Calculations on ordered RhCd0.5Zn1.5 in Cmmm, no. 65 with HSE06 (remark: without LO-TO splitting) yield a highest optical phonon frequency at Γ of 217 1/cm. Calculations on TlClBr2 in P1, no. 1 with HSE06+D3(BJ) yield a ΔEf of -0.8 eV atom⁻¹.